Computed values

ZrSe2 (R-3m), sheet, 2 layers | vdW-DF-cx | harmonic mean of the directional hole effective masses: 0.173 m_e